Simulation summary

delafossite ScAgO2 by DFT-HSE06 -> complexity factor of the electrons in HSE06 1.4, electron mass in HSE06, in the lightest direction 0.31 mₑ, electron mass in HSE06, in the heaviest direction 1.29 mₑ, least vertical distance from the electrons' band to the next, near its edge, in HSE06 2.35 eV, assured complexity factor of the electrons in HSE06 1.4, assured density-of-states mass of the electrons in HSE06 0.77 mₑ
BeMgTe2 in I-42d, F in an interstitial position (F_{i}) by the study of a defect (r2SCAN+rVV10, against HSE06's band edges, with one trapped carrier's self-interaction removed) -> defect's formation energy in mid-gap, under the growth that favours it 1.02 eV, interstitial's formation energy in mid-gap, from its element -3.85 eV
InHg2CuS4 in Pmn2_1 by DFT-HSE06 -> calculated least direct gap 0.73 eV, calculated band gap with spin-orbit coupling 0.72 eV
Ta2ZrC2(011) surface in Immm by the study of adsorption in the RPA (on RPBE's orbitals and structures) -> energy of CO on one atom less that at its best other site, in the RPA 0.57 eV
Ta4NbRh in Cmmm by DFT-r2SCAN -> shear modulus 90 GPa, Young's modulus 237 GPa
Ruddlesden-Popper Al2La2SrO7(001) surface in I4/mmm by the study of adsorption in HSE06+D4 (starting from r2SCAN's structures) -> adsorption energy of F by HSE06+D4 0.786 eV
MgZnO2 in P3m1 by HSE06 with spin-orbit coupling where it matters, at 300 K -> density-of-states mass of the electrons in HSE06 0.31 mₑ
Zn16Si16Sb31As(30-1) surface in C2 by DFT-r2SCAN (remark: may be polar) -> surface energy 0.65 J/m²
SnZr3O8 in P1 by DFT-HSE06 -> calculated least direct gap 5.14 eV
TiTbO3Cl in C2/m by r2SCAN (on a learned potential's structures, which DFT didn't relax again where its forces were small, with any size correction from that potential's own relaxations) -> migration barrier for interstitial H along the easiest path 0.665 eV
LaNi2Al5 in Immm by DFT-r2SCAN -> formation energy -0.64 eV per atom
Mo4La3O16F in P-1 by DFT-HSE06 -> calculated band gap 5.23 eV
ScC in Pnma, dilute Si solute by DFT-r2SCAN -> heat of solution of Si on C's site 1.20 eV, heat of solution of Si on C's site at saturation 2.11 eV, change of volume by one atom of Si on C's site 13.6 Å³
GaMn7N2(001) surface in P4/mmm by RPBE -> adsorption energy of H by RPBE -0.08 eV, adsorption energy of N by RPBE -0.61 eV, adsorption energy of H less that of N by RPBE 0.53 eV
LuGaO3 in P63/mmc by DFT-r2SCAN -> bulk modulus 192 GPa
SnTe3O8 in Ia-3 by DFT-r2SCAN -> shear modulus 38 GPa, Young's modulus 83 GPa